Q: What does r2SCAN give for the (100) facet of vanadium dioxide(B) (C2/m, No. 12)?
A: The WF is 5.22 eV.
As measured, VO2 (P21/c) has a work function of 4.81 eV.

Task: estimate the r2SCAN result for the (111) surface of NdNiGe3 (Cmmm) (no spin).
Answer: WF 3.78 eV

Q: What does r2SCAN give for the (201) surface of Y2Zr2N3 (C2/m)?
A: The WF is 3.17 eV.

Q: What does r2SCAN give for the (001) facet of CaRh2P2 (I4/mmm, No. 139)?
A: The WF is 2.52 eV.